DFT results

rhombohedral NaCuMnTe2 in R3m / HSE06 hybrid DFT / calculated band gap 1.4 eV
tetragonal Mo4CoB3 in I4/mcm / r2SCAN meta-GGA / formation energy -0.4 eV/atom
tetragonal Li6CoAl3 in P4mm / DFT (PBE) / density 1.87 g/cm³ / energy above competing phases 39 meV/atom / cohesive energy 2.68 eV/atom / states at Fermi level 0.35 per eV per atom
AcNi2Sn2 in P21/m / r2SCAN meta-GGA / bulk modulus 94 GPa
triclinic Bi2AlS2Br5 in P-1 / r2SCAN+D4 / volume 34 Å³/atom
monoclinic KIrF5 in C2/c / r2SCAN meta-GGA (remark: the magnetic order is undecided) / magnetic moment 0.0 μB/atom
orthorhombic Cs7Au5O2 in Immm / DFT (PBE) / formation energy -0.6 eV/atom
BaPtAs in P-6m2, no spin / r2SCAN+rVV10 / calculated band gap 0.0 eV